At the PBEsol, with HSE06's band energies level, HLuSe (space group P63/mmc, No. 194) (carriers: holes) shows a ρ_acoustic/ρ_total for holes, to the nearest 5% of 0.0 % and a density of states effective mass m*d of holes from HSE06 bands of 0.33 m₀. At the PBEsol, with HSE06's band energies level, chalcopyrite LiGaTe2 (space group I-42d) (carriers: holes) shows a ρ_acoustic/ρ_total for holes, to the nearest 5% of 0.0 % and a density of states effective mass m*d of holes from HSE06 bands of 0.45 m₀. According to PBEsol, with HSE06's band energies, KLiTe (space group P4/nmm) (carriers: holes) has a ρ_acoustic/ρ_total for holes, to the nearest 5% of 0.0 % and a density of states effective mass m*d of holes from HSE06 bands of 1.66 m₀. At the PBEsol, with HSE06's band energies level, 6R-I2Pb (carriers: holes) shows a ρ_acoustic/ρ_total for holes, to the nearest 5% of 5 % and a density of states effective mass m*d of holes from HSE06 bands of 0.61 m₀. At the PBEsol, with HSE06's band energies level, 2H-SSeW (space group P63mc, No. 186) (carriers: holes) shows a ρ_acoustic/ρ_total for holes, to the nearest 5% of 55 % and a density of states effective mass m*d of holes from HSE06 bands of 0.69 m₀.